First-principles data

Compound, Case, Method, Remark, Thermodynamic charge-state transition energy (-1/-2) measured from the valence band top of amorphous Al2O3 [eV], (-1/-2) charge transition level below the CBM of amorphous Al2O3 [eV], Thermodynamic charge-state transition energy (-1/-2) measured from the valence band top of amorphous SiO2 [eV], (-1/-2) charge transition level below the CBM of amorphous SiO2 [eV]
interstitial O near the interface of amorphous Al2O3 on amorphous SiO2, "2.6 Å into the amorphous Al2O3 from interface 1, bonded to 1 Al + 1 Si at charge +1, bonded to 1 Al + 1 Si at charge -2", DFT-HSE06, one site in one model; includes a wider rearrangement of the stack; the defect moves or rebonds away from this site; not converged with the cell's size; an unsure charge correction; its depth differs with its charge; this method missed its lab check, 1.19, 4.24, 1.72, 5.76